Calculated properties

crystal & symmetry & case & functional & mean atomic volume [Å³ per atom] \\
\hline
MgZnSn & F$\bar{4}$3m, No. 216 & - & PET-OMat-S (machine-learned potential) & 22.5 \\
ScGaO$_3$ & P6$_3$/mmc, No. 194 & - & DFT-PBEsol & 11.0 \\
Na$_3$H$_2$At & I4/mmm, No. 139 & +2% biaxial strain in the (001) plane & MS-PBEl & 23.0 \\
AuAgCu & I4mm, No. 107 & - & DFT-PBEsol & 15.0 \\